Simulation summary

Crystal, Case, Theory, Remark, Result
(2×1) reconstruction of clean Si(001), "band of the rock of SiH3 bonded to Si (one mode per cell) at the reacting site after the step Si2H6(g) → Si2H5* + H* (at the two atoms of one dimer (bare Si and bare C)), A_cell = 2.4 nm²", rev-vdW-DF2, the product may have lower forms, ω_harm 460 cm-1
amorphous InGaO_x (In/Ga = 3/1), "O atom (neighbours In at 2.14 Å (which has 5 O), In at 2.17 Å (6 O), In at 2.26 Å (6 O), In at 2.40 Å (6 O)), pristine, quenched model 4, 1 eV broadening, energies calibrated against the measured ZnO peak", LAK with a full core hole on r2SCAN geometries, not checked against measurements; a learned potential made the glass, "peak absorption cross section at the oxygen K edge (1st peak out of 2) 1.01 Mb; O K-edge XANES peak height (absolute cross section, 2nd of 2 peaks) 0.92 Mb"
bare rutile SnO2(110), "ordered monolayer of the phosphonic acid C11H25O3P (R-PO(OH)2 → RPO3H* + H*, R = undecyl, H* on a surface anion)", BEEF-vdW on rev-vdW-DF2 geometries, "this kind of calculation missed its lab check; sensitive to the slab's thickness; at one density or more, not every molecule is bonded to the surface; at one density or more, a proton has passed between the heads, so the equation gives their average form; at one density or more, protons moved, so the layer isn't quite the equation's product", SAM packing density with the lowest energy per adsorbate (2.33 vs 3.11 vs 4.66) 2.33 molecules/nm²
an O vacancy with 2 N in place of 2 O beside it near the interface of amorphous HfO2 on amorphous In2O3, 1.3 Å into the amorphous In2O3 from interface 1, HSE06 hybrid DFT, one site in one model; a nearby site is lower; a lower state of another sort isn't counted; a lower structure may be missing; the defect moves or rebonds away from this site; an unsure charge correction; not checked against measurements, "passivation energy relative to N2 and O2 molecular reservoirs (negative = exothermic), EF at midgap of amorphous In2O3 4.34 eV"
GaAs (F-43m) with Pb on 6.25% of the Ga sites (1.4×10²¹ cm⁻³), "periodic array of neutral dopants, at the undoped r2SCAN lattice, no spin-orbit coupling", TASK on r2SCAN geometries, not checked against measurements; its carriers are neither clearly free nor bound, L-valley energy relative to the conduction band minimum in the undoped host 0.340 eV
bare Ru(0001), "band of the torsion of CH3 bonded to N (the higher in wavenumber of 2 such; 6 modes per cell) at the reacting site after the step Ta(NMe2)5 → Ta(NMe2)4* + NMe2*, 1.0 nm² cell", rev-vdW-DF2, not checked against measurements; the product may have lower forms, out-of-plane IR intensity per cell 0.3 km/mol
a-HfO2 on a-InGaZnO4, O atom (bonded to 1 H at 1.00 Å and 3 Hf at 2.15 to 2.29 Å; bonded to the added H; 3.5 Å into the amorphous HfO2 from the interface) at an O vacancy with added H (charge +3; 2.7 Å into the amorphous HfO2 from the interface) in a stack, HSE06 ΔSCF, atoms' shifts narrowly missed their lab check; one small model of the interface; includes a wider rearrangement of the stack; atoms move off their sites; the passivant doesn't stay bonded at the defect, O 1s binding energy shift relative to the average inside the defect-free amorphous HfO2 1.73 eV
SnO2 (P42/mnm) with Se on 3.12% of the O sites (1.7×10²¹ cm⁻³), "periodic array of neutral dopants, at the undoped r2SCAN lattice, site symmetry m, no spin-orbit coupling", LAK on r2SCAN geometries, "the same calculation in HSE06 missed its lab check; another form is close in energy, and other methods may prefer it; other states lie between the host-like edges", calculated dopant-induced band-gap change ΔEg between host-derived band edges 0.325 eV